Calculated properties

MS2 run on Nb₂SSi (P6₃/mmc) finished: density of states N(E) averaged over approximately EF ± 0.2 eV = 0.440 states/eV per atom